DFT results

| formula | functional | remark | result |
|---|---|---|---|
| ReRh on amorphous Al2O3 | r2SCAN meta-GGA | a learned potential made the glass; this method failed a lab check: effective work function on HfO₂ | WF_eff 4.63 eV |
| W3Hf on amorphous ZrO2 | r2SCAN meta-GGA | a learned potential made the glass; this method failed a lab check: effective work function on HfO₂ | WF_eff 3.94 eV |
| IrZn on amorphous HfO2 | r2SCAN meta-GGA | a learned potential made the glass; this method failed a lab check: effective work function on HfO₂ | WF_eff 4.00 eV |
| Ta3Sr on an a-SiO2 substrate | r2SCAN meta-GGA | a learned potential made the glass | WF_eff 2.97 eV; Φm of the separated electrode 2.48 eV; work of separation W_sep without relaxation 2.49 J/m² |
| Bi3Sr on an a-HfO2 substrate | r2SCAN meta-GGA | a learned potential made the glass; this method failed a lab check: effective work function on HfO₂ | WF_eff 3.55 eV |
| AlPt on an a-HfO2 substrate | r2SCAN meta-GGA | a learned potential made the glass; this method failed a lab check: effective work function on HfO₂ | WF_eff 4.12 eV |
| Co3Cu on an a-HfO2 substrate | r2SCAN meta-GGA | a learned potential made the glass; this method failed a lab check: effective work function on HfO₂ | WF_eff 4.21 eV |
| BaGa on an a-HfO2 substrate | r2SCAN meta-GGA | a learned potential made the glass; this method failed a lab check: effective work function on HfO₂ | WF_eff 3.28 eV |
| platinum manganese on an a-ZrO2 substrate | r2SCAN meta-GGA | a learned potential made the glass; this method failed a lab check: effective work function on HfO₂ | WF_eff 4.57 eV |
| nickel antimonide on an a-ZrO2 substrate | r2SCAN meta-GGA | a learned potential made the glass; this method failed a lab check: effective work function on HfO₂ | WF_eff 4.71 eV |
| niobium trialuminide on an a-HfO2 substrate | r2SCAN meta-GGA | a learned potential made the glass; this method failed a lab check: effective work function on HfO₂ | WF_eff 3.52 eV |
| Ga3Cu on amorphous ZrO2 | r2SCAN meta-GGA | a learned potential made the glass; this method failed a lab check: effective work function on HfO₂ | WF_eff 3.92 eV |
| AuRh on an a-HfO2 substrate | r2SCAN meta-GGA | a learned potential made the glass; this method failed a lab check: effective work function on HfO₂ | WF_eff 4.83 eV |
| Fe3Hf on an a-HfO2 substrate | r2SCAN meta-GGA | a learned potential made the glass; this method failed a lab check: effective work function on HfO₂ | WF_eff 3.69 eV |
| CaCd on an a-ZrO2 substrate | r2SCAN meta-GGA | a learned potential made the glass; this method failed a lab check: effective work function on HfO₂ | WF_eff 3.55 eV |
| Sc3Au on an a-SiO2 substrate | r2SCAN meta-GGA | a learned potential made the glass | WF_eff 3.37 eV; Φm of the separated electrode 3.02 eV; work of separation W_sep without relaxation 3.38 J/m² |